DFT results

Q: What does r²SCAN+rVV10 give for CsCoTiO4 (space group P21/m)?
A: The crystal density is 5.01 g/cc, the signed distance to the hull of all other phases (positive above) is 42 meV per atom and the cohesive energy of the solid is 5.51 eV/atom.

Q: What does r²SCAN give for GaSn2Br5 (space group #2)?
A: The crystal density is 4.51 g/cc, the signed distance to the hull of all other phases (positive above) is 49 meV per atom and the cohesive energy of the solid is 2.75 eV/atom.

Q: What does r²SCAN give for A15 V3Pt?
A: The crystal density is 10.49 g/cc, the cohesive energy of the solid is 5.42 eV/atom and the total DOS at the Fermi energy is 1.03 per eV per atom.

Q: What does r²SCAN give for LiFeAlSi (space group #216) (spin-paired calculation)?
A: The crystal density is 4.27 g/cc, the cohesive energy of the solid is 3.72 eV/atom and the total DOS at the Fermi energy is 0.854 per eV per atom.

Q: What does r²SCAN+U give for Li3FeMoO5 (space group #2)?
A: The crystal density is 4.53 g/cc and the signed distance to the hull of all other phases (positive above) is 20 meV per atom.

Q: What does r²SCAN+rVV10 give for Hg2AsF3 (space group #166)?
A: The crystal density is 6.54 g/cc, the signed distance to the hull of all other phases (positive above) is 134 meV per atom and the cohesive energy of the solid is 2.60 eV/atom.

Measurements on CrO(OH) (bracewellite, Pnma) find a density of 4.286 g/cm³ (X-ray density).
Task: estimate the r²SCAN+rVV10 result for CrO(OH) (space group R3m).
Answer: crystal density 4.13 g/cc, signed distance to the hull of all other phases (positive above) 19 meV per atom and cohesive energy of the solid 4.91 eV/atom

Q: What does r²SCAN give for RbNi2Se3 (space group #166)?
A: The crystal density is 5.03 g/cc, the signed distance to the hull of all other phases (positive above) is 2 meV per atom and the cohesive energy of the solid is 3.59 eV/atom.

Q: What does r²SCAN give for PtSbSe (space group #19)?
A: The crystal density is 9.75 g/cc, the signed distance to the hull of all other phases (positive above) is 91 meV per atom, the cohesive energy of the solid is 3.99 eV/atom and the total DOS at the Fermi energy is 0.40 per eV per atom.

Task: estimate the r²SCAN result for MgCN2 (space group #160).
Answer: crystal density 2.02 g/cc, signed distance to the hull of all other phases (positive above) 169 meV per atom and cohesive energy of the solid 5.31 eV/atom

Task: estimate the r²SCAN result for CsAg3Te2 (space group C2/m).
Answer: crystal density 6.47 g/cc, signed distance to the hull of all other phases (positive above) -22 meV per atom and cohesive energy of the solid 2.80 eV/atom

Q: What does r²SCAN give for KIn(SO4)2 (space group #148)?
A: The crystal density is 3.51 g/cc, the signed distance to the hull of all other phases (positive above) is -35 meV per atom and the cohesive energy of the solid is 4.42 eV/atom.

Task: estimate the r²SCAN result for CaAuZn (space group #62).
Answer: crystal density 7.94 g/cc, signed distance to the hull of all other phases (positive above) -34 meV per atom, cohesive energy of the solid 2.99 eV/atom and total DOS at the Fermi energy 0.53 per eV per atom

Task: estimate the r²SCAN result for TmTl8 (space group #139).
Answer: crystal density 11.71 g/cc, signed distance to the hull of all other phases (positive above) 79 meV per atom and total DOS at the Fermi energy 0.42 per eV per atom

Task: estimate the r²SCAN result for YHO (space group P-43m).
Answer: crystal density 4.54 g/cc, signed distance to the hull of all other phases (positive above) 44 meV per atom and cohesive energy of the solid 5.56 eV/atom

Task: estimate the r²SCAN result for RbCo2As2 (space group #139).
Answer: crystal density 5.81 g/cc, signed distance to the hull of all other phases (positive above) -50 meV per atom, cohesive energy of the solid 3.55 eV/atom and total DOS at the Fermi energy 0.36 per eV per atom